formula & system & method & result \\
\hline
isolated La⁰–Au⁰ atom pair & lowest electronic state found & scalar-relativistic r2SCAN & ΔE from the lowest to the next-lowest electronic configuration found at R = 1.8 Å 0.11 eV; ΔE from the lowest to the next-lowest electronic configuration found at R = 2 Å 0.16 eV; ΔE from the lowest to the next-lowest electronic configuration found at R = 2.2 Å 0.01 eV; ΔE from the lowest to the next-lowest electronic configuration found at R = 2.4 Å 0.16 eV \\
isolated Zr⁰–Ba⁰ atom pair & lowest electronic state found & scalar-relativistic r2SCAN & ΔE from the lowest to the next-lowest electronic configuration found at R = 2 Å 0.19 eV; ΔE from the lowest to the next-lowest electronic configuration found at R = 2.2 Å 0.05 eV; ΔE from the lowest to the next-lowest electronic configuration found at R = 2.4 Å 0.03 eV; ΔE from the lowest to the next-lowest electronic configuration found at R = 2.6 Å 0.09 eV \\